{"formula": "GaZn₂Sc", "sg": "P4/mmm", "case": "Sc_{Zn}[0], 32-atom host supercell, chemical potentials taken from the elemental phases", "xc": "r2SCAN", "formation energy [eV]": 0.17}
{"formula": "Sr2Ag4SbAs3", "sg": "P-4m2", "case": "neutral As vacancy (8-fold site), 30-atom cell, from the pure elements", "xc": "r2SCAN+SOC", "remark": "doubtful: it includes the strain energy of another functional's geometry", "formation energy [eV]": 0.12}
{"formula": "ordered KLiSe₀.₅Te₀.₅", "sg": "P4mm", "case": "Te_{Se}[0], 48-atom host supercell, chemical potentials taken from the elemental phases", "xc": "PBEsol", "formation energy [eV]": 0.40}
{"formula": "ordered Cd₀.₂₅Zn₀.₇₅S₀.₇₅Se₀.₂₅", "sg": "P3m1", "case": "V_{S}[0] (site 3 of 6), 48-atom host supercell, chemical potentials taken from the elemental phases", "xc": "r2SCAN", "formation energy [eV]": 3.78}
{"formula": "GaFeMn₂", "sg": "Fm3̄m", "case": "V_{Mn}[0], 32-atom host supercell, chemical potentials taken from the elemental phases", "xc": "PET-OMat-S (machine-learned potential)", "formation energy [eV]": 1.06}
{"formula": "Al₇P₂As₅", "sg": "I4̄m2", "case": "Al_{As}[0] (site 2 of 3), 70-atom host supercell, chemical potentials taken from the elemental phases", "xc": "PBEsol", "formation energy [eV]": 3.91}
{"formula": "ordered Sc₀.₆₂₅In₀.₃₇₅N", "sg": "Pmmm", "case": "V_{In}[0] (site 3 of 3), 32-atom host supercell, chemical potentials taken from the elemental phases", "xc": "r2SCAN+D3(BJ)", "formation energy [eV]": 5.23}
{"formula": "Ag₃Pt₂La", "sg": "P6/mmm", "case": "Ag_{Pt}[0], 36-atom host supercell, chemical potentials taken from the elemental phases", "xc": "r2SCAN", "formation energy [eV]": 0.59}
{"formula": "Pd₉WMg₂", "sg": "P4/mmm", "case": "Pd_{W}[0], 48-atom host supercell, chemical potentials taken from the elemental phases", "xc": "BLYP", "remark": "doubtful: it includes the strain energy of another functional's geometry", "formation energy [eV]": -0.07}
{"formula": "ordered In₀.₇₅Al₀.₂₅P₀.₅As₀.₅", "sg": "P3m1", "case": "V_{As}[0] (next to 4 In), 32-atom host supercell, chemical potentials taken from the elemental phases", "xc": "PBEsol", "remark": "doubtful", "formation energy [eV]": 2.08}
{"formula": "La₄Ca₂As₃N₂", "sg": "I4/mmm", "case": "V_{N}[0], 33-atom host supercell, chemical potentials taken from the elemental phases", "xc": "r2SCAN", "formation energy [eV]": 3.31}
{"formula": "TiNb14Al", "sg": "P4/mmm", "case": "neutral Nb vacancy (site 2 of 5), 32-atom cell, from the pure elements", "xc": "MACE-MPA-0 (machine-learned potential)", "formation energy [eV]": 2.20}
{"formula": "SnCa₂Se₄", "sg": "Cmmm", "case": "Se_{Sn}[0], 28-atom host supercell, chemical potentials taken from the elemental phases", "xc": "BEEF-vdW", "remark": "doubtful: it includes the strain energy of another functional's geometry", "formation energy [eV]": 1.74}
{"formula": "Ir₃La₈Te₄Se", "sg": "R3̄m", "case": "Se_{Ir}[0], 32-atom host supercell, chemical potentials taken from the elemental phases", "xc": "r2SCAN+rVV10+SOC", "remark": "doubtful: it includes the strain energy of another functional's geometry", "formation energy [eV]": -3.52}
{"formula": "TlLaSe₂", "sg": "R3̄m", "case": "V_{La}[0], 28-atom host supercell, chemical potentials taken from the elemental phases", "xc": "PBEsol", "formation energy [eV]": 7.29}
{"formula": "AlGa₅As₂Sb₄", "sg": "Pm", "case": "Sbᵢ[0], 24-atom host supercell, chemical potentials taken from the elemental phases", "xc": "PBEsol", "formation energy [eV]": 2.52}
{"formula": "AlCu₇", "sg": "Fm3̄m", "case": "Hᵢ[0], Al-rich limit, 32-atom supercell", "xc": "PET-OMAD-S (machine-learned potential)", "formation energy [eV]": 0.26}
{"formula": "LaCu4In", "sg": "F-43m", "case": "neutral Cu vacancy, 24-atom cell, from the pure elements", "xc": "r2SCAN+SOC", "formation energy [eV]": 0.87}
{"formula": "Ti₃Pb₂SrO₉", "sg": "Pm", "case": "V_{Ti}[0] (site 2 of 3), 30-atom host supercell, chemical potentials taken from the elemental phases", "xc": "MS-B86bl", "remark": "doubtful: it includes the strain energy of another functional's geometry", "formation energy [eV]": 11.67}
{"formula": "GaRh₃CaGe", "sg": "P6̄m2", "case": "V_{Ca}[0], 36-atom host supercell, chemical potentials taken from the elemental phases", "xc": "rMS-RPBEl", "remark": "doubtful: it includes the strain energy of another functional's geometry", "formation energy [eV]": 4.07}
{"formula": "ordered ZrPdAgIn₀.₅Al₀.₅", "sg": "P4̄m2", "case": "V_{Ag}[0], 32-atom host supercell, chemical potentials taken from the elemental phases", "xc": "r2SCAN+SOC", "remark": "doubtful: it includes the strain energy of another functional's geometry", "formation energy [eV]": 0.16}
{"formula": "BiInTl₂Br₆", "sg": "R3", "case": "Oᵢ[0], 30-atom host supercell, chemical potentials taken from the elemental phases", "xc": "r2SCAN", "remark": "doubtful: it includes the strain energy of another functional's geometry", "formation energy [eV]": -1.67}
{"formula": "LaRbSiC₄N₈", "sg": "I4̄", "case": "V_{C}[0], 30-atom host supercell, chemical potentials taken from the elemental phases", "xc": "r2SCAN+rVV10", "formation energy [eV]": 2.89}
{"formula": "TiCu2Ge", "sg": "P4/mmm", "case": "neutral O interstitial, 32-atom cell, from the pure elements", "xc": "r2SCAN", "formation energy [eV]": -3.17}
{"formula": "TaHf₇C₆N₂", "sg": "Cm", "case": "V_{Hf}[0] (site 1 of 7), 48-atom host supercell, chemical potentials taken from the elemental phases", "xc": "WC", "remark": "doubtful: it includes the strain energy of another functional's geometry", "formation energy [eV]": 6.45}
{"formula": "ordered Mg₀.₇₅Zn₀.₂₅Ga", "sg": "P1̄", "case": "Zn_{Ga}[0], 32-atom host supercell, chemical potentials taken from the elemental phases", "xc": "r2SCAN", "formation energy [eV]": -0.02}
{"formula": "GaTl₂LiF₆", "sg": "P3̄m1", "case": "Liᵢ[0], 30-atom host supercell, chemical potentials taken from the elemental phases", "xc": "r2SCAN-L", "remark": "doubtful: it includes the strain energy of another functional's geometry", "formation energy [eV]": 0.46}
{"formula": "Co₄MoNb", "sg": "R3̄m", "case": "Co_{Nb}[0], 36-atom host supercell, chemical potentials taken from the elemental phases", "xc": "SevenNet-l3i5 (machine-learned potential)", "formation energy [eV]": 0.86}
{"formula": "NiPtCo₅Fe₅", "sg": "Imm2", "case": "Ni_{Co}[0] (site 3 of 5), 24-atom host supercell, chemical potentials taken from the elemental phases", "xc": "PET-OMat-S (machine-learned potential)", "formation energy [eV]": 0.28}
{"formula": "Co₃Fe", "sg": "P4/nmm", "case": "V_{Co}[0] (next to 9 Co and 5 Fe), Fe-rich limit, 32-atom supercell", "xc": "r2SCAN", "formation energy [eV]": 1.83}
{"formula": "ordered In₀.₆₂₅Al₀.₃₇₅As", "sg": "Cm", "case": "V_{As}[0] (site 3 of 8), 32-atom host supercell, chemical potentials taken from the elemental phases", "xc": "r2SCAN", "formation energy [eV]": 2.49}
{"formula": "monoclinic CdCs₂I₄", "sg": "P2₁/m", "case": "V_{I}[0] (5-fold site), 28-atom host supercell, chemical potentials taken from the elemental phases", "xc": "HSE06", "remark": "doubtful: it includes the strain energy of another functional's geometry", "formation energy [eV]": 2.94}